When CdBe3S3Se (Pmm2) (+3% uniaxial strain along [100]) is calculated with MACE-MPA-0 (machine-learned potential), the lowest optical phonon at the zone centre (negative if imaginary) is 69.12 cm⁻¹.

When CaNNi (P4₂/mmc) is calculated with WC, the lowest optical phonon at the zone centre (negative if imaginary) is 116.4 cm⁻¹.

We ran r²SCAN on BeMgTe₄Zn₂ (P4̄2m) and found that its lowest optical phonon at the zone centre (negative if imaginary) is 57.69 cm⁻¹.

We ran PET-OMat-S (machine-learned potential) on ordered Ta₀.₂₅Nb₀.₇₅Mo (Pmmm) (under uniaxial strain of +1.6% in the [010] direction) and found that its lowest optical phonon at the zone centre (negative if imaginary) is 88.29 cm⁻¹.

When MgZn2S2Te (Imm2) is calculated with PET-MAD-S 1.6 (machine-learned potential), the lowest optical phonon at the zone centre (negative if imaginary) is 64.98 cm⁻¹, the mean lattice thermal conductivity at 300 K is 10.89 W/(m K) and the mean lattice thermal conductivity at 300 K with a single isotope of each element is 11.40 W/(m K).

We ran r²SCAN on AlO₄V (C2/m) and found that its lowest optical phonon at the zone centre (negative if imaginary) is 101.3 cm⁻¹, its mean electronic relative permittivity is 3.853 and its long-wavelength refractive index (mean over directions) is 1.963.

We ran GGA-PBEsol on Br₃CaK (Cmcm) and found that its lowest optical phonon at the zone centre (negative if imaginary) is 38.39 cm⁻¹.

When Al₄CO₄ (Cmc2₁) (under uniaxial strain of +0.75% in the [001] direction) is calculated with HSE, the lowest optical phonon at the zone centre (negative if imaginary) is 159.0 cm⁻¹.

When Ca₄Cl₅P (C2/m) (+2% [100] uniaxial strain, lateral dimensions fixed) is calculated with r²SCAN, the lowest optical phonon at the zone centre (negative if imaginary) is 59.34 cm⁻¹, the mean electronic relative permittivity is 3.268 and the long-wavelength refractive index (mean over directions) is 1.808.

We ran GGA-PBEsol on Cd₃Mg₂S₄Se (R3m) (+1.5% (101̄0) biaxial strain) and found that its lowest optical phonon at the zone centre (negative if imaginary) is 26.40 cm⁻¹.

We ran Stillinger-Weber (force field) on wurtzite CdS (P6₃mc) (under uniaxial strain of -1.5% in the [11̄00] direction) and found that its lowest optical phonon at the zone centre (negative if imaginary) is 96.28 cm⁻¹.

When Fe₃V (Pm3̄m) (under uniaxial strain of +0.5% in the [111] direction) is calculated with GGA-PBEsol (remark: doubtful), the lowest optical phonon at the zone centre (negative if imaginary) is 216.5 cm⁻¹.

We ran GAM on PbTe (P6₃/mmc) (under uniaxial strain of +0.8% in the [112̄0] direction) and found that its lowest optical phonon at the zone centre (negative if imaginary) is -56.03 cm⁻¹.

We ran SOGGA11 on chalcopyrite BCuSe₂ and found that its lowest optical phonon at the zone centre (negative if imaginary) is 59.47 cm⁻¹.

We ran GGA-PBEsol on Ruddlesden-Popper Ba₂O₄Zr (external pressure of 9 GPa) and found that its lowest optical phonon at the zone centre (negative if imaginary) is 97.23 cm⁻¹, its mean electronic relative permittivity is 4.632, its long-wavelength refractive index (mean over directions) is 2.152 and its birefringence (extraordinary less ordinary index) is 0.048.

We ran N12 on damiaoite (In₂Pt) (+4.5% shear deformation between [110] and [001]) and found that its lowest optical phonon at the zone centre (negative if imaginary) is 127.8 cm⁻¹.

When GeTe₂ (P4₁2₁2) is calculated with PET-MAD-S 1.6 (machine-learned potential), the lowest optical phonon at the zone centre (negative if imaginary) is 22.07 cm⁻¹.

When AuHf₄Ir (P4/mmm) (under uniaxial strain of +3% in the [001] direction) is calculated with GGA-PBEsol, the lowest optical phonon at the zone centre (negative if imaginary) is 63.92 cm⁻¹.

When Pd₃Se₂ (R32) (external pressure of 2.5 GPa) is calculated with MACE-MPA-0 (machine-learned potential), the lowest optical phonon at the zone centre (negative if imaginary) is 89.00 cm⁻¹.

We ran HSE on Au₂CdGeS₃Se (Cm) and found that its lowest optical phonon at the zone centre (negative if imaginary) is 11.23 cm⁻¹.

We ran r²SCAN on B5N2P2As (R3m) and found that its lowest optical phonon at the zone centre (negative if imaginary) is 134.4 cm⁻¹.

We ran r²SCAN+D3(BJ) on Se₃Zr (P2₁/m) (-1.5% (001) biaxial strain) and found that its lowest optical phonon at the zone centre (negative if imaginary) is 46.04 cm⁻¹.

We ran PET-OMat-S+D3(BJ) (machine-learned potential) on Au2HgGeS2Se2 (C2) and found that its lowest optical phonon at the zone centre (negative if imaginary) is 37.79 cm⁻¹.

When Mg4IrAgGe2 (P-6m2) is calculated with MACE-MPA-0 (machine-learned potential), the lowest optical phonon at the zone centre (negative if imaginary) is 24.74 cm⁻¹.

We ran MACE-MPA-0 (machine-learned potential) on Al₃IrNiPt (P4mm) and found that its lowest optical phonon at the zone centre (negative if imaginary) is 64.14 cm⁻¹.

When AlAs₂Ga₂P (P3m1) (+0.75% (0001) biaxial strain) is calculated with GGA-PBEsol, the lowest optical phonon at the zone centre (negative if imaginary) is 56.34 cm⁻¹, the mean lattice thermal conductivity at 300 K is 30.21 W/(m K), the lattice thermal conductivity across the c axis at 300 K is 33.18 W/(m K), the lattice thermal conductivity along the c axis at 300 K is 24.27 W/(m K) and the mean lattice thermal conductivity at 300 K with a single isotope of each element is 30.64 W/(m K).

When Ba₂CaTe₃ (P3̄m1) is calculated with LDA, the lowest optical phonon at the zone centre (negative if imaginary) is 61.21 cm⁻¹.

When Cd2SnO4 (C2/m) is calculated with GGA-PBEsol, the lowest optical phonon at the zone centre (negative if imaginary) is 72.86 cm⁻¹.

When MnMoV₂ (F4̄3m) is calculated with HSE, the lowest optical phonon at the zone centre (negative if imaginary) is 247.9 cm⁻¹.

When LaYPt2 (Amm2) (-0.8% biaxial strain in the (001) plane) is calculated with GGA-PBEsol, the lowest optical phonon at the zone centre (negative if imaginary) is 67.74 cm⁻¹.

When Se₆Ti₂Zr (R3̄) is calculated with r²SCAN+D3(BJ), the lowest optical phonon at the zone centre (negative if imaginary) is 73.40 cm⁻¹.

When Cs₂LuS₄Sc (P3̄m1) is calculated with GGA-PBEsol, the lowest optical phonon at the zone centre (negative if imaginary) is 43.94 cm⁻¹, the mean electronic relative permittivity is 5.793, the long-wavelength refractive index (mean over directions) is 2.407 and the birefringence (extraordinary less ordinary index) is -0.182.